DFT results

With DFT (r2SCAN), we obtain for TiMoN [I-4m2] (remark: doubtful: it includes the strain energy of another functional's geometry) an energy relative to the ordered Imma structure of 7.683 meV/atom.

With DFT (LDA), we obtain for MgSnO2 [#99] an energy relative to the ordered Imma structure of 24.04 meV/atom.